First-principles data

Na2LaHgF8 (P-1, #2) / r²SCAN / atomic volume 14.4 Å³ per atom